Simulation summary

Task: estimate the harmonic transition-state theory on optB88-vdW//rev-vdW-DF2 result for the reaction COH* → OH* + C* on Al/Sc-terminated Al3Sc(111) (remark: the same calculation in rev-vdW-DF2 missed its lab check on barriers; an adsorbed atom has sunk below the surface; no saddle, as the path falls straight to the products).
Answer: log10 of the backward rate constant in site⁻¹ s⁻¹ at 300 °C and unit coverages -11.7

Q: What does harmonic transition-state theory on r2SCAN+rVV10//rev-vdW-DF2 give for the reaction Cu(dmap)* + H* → Cu* + Hdmap* on Al-terminated θ-CuAl2(001) (Hdmap: 1-dimethylamino-2-propanol, dmap: 1-dimethylamino-2-propoxide) (remark: the same calculation in rev-vdW-DF2 missed its lab check on barriers; the surface itself rearranges; the saddle is only one stage's, and another may be higher; DFT didn't follow the whole path)?
A: The log10 of the backward rate constant in site⁻¹ s⁻¹ at 300 °C and unit coverages is 9.2.

Q: What does harmonic transition-state theory on rev-vdW-DF2 give for the reaction Ru(CH3C(O)CC(CH3)O)(acac)(CO)2* → Ru(acac)(CO)2* + CH3C(O)CC(CH3)O* on Al-terminated RuAl(100) (acac: acetylacetonate) (remark: this method missed its lab check on barriers; the barrier may be too low, as DFT didn't follow the whole path)?
A: The log10 of the backward rate constant in site⁻¹ s⁻¹ at 300 °C and unit coverages is -0.9.

Task: estimate the harmonic transition-state theory on RPBE//rev-vdW-DF2 result for the reaction CH4* → CH3* + H* on Ir(111) precovered with 5.8 I per nm² (1.03 nm² cell).
Answer: log10 of the backward rate constant in site⁻¹ s⁻¹ at 300 °C and unit coverages 6.7 and log10(s_r) at 300 °C, with s_r the reactive sticking coefficient without blocking by the layer -14.5